Simulation summary

HfP₂O₆F₂ in #164 | DD-RSH-CAM | theoretical bandgap: 9.4 eV
C₈H₉NS in #2 | r²SCAN+rVV10 | theoretical bandgap: 2.6 eV
KSrGeO₃F in #187 | GGA-PBEsol | theoretical bandgap: 2.7 eV
CuGe₂As₃ in #9, under an applied pressure of 1.5 GPa | SOGGA | theoretical bandgap: 0.0 eV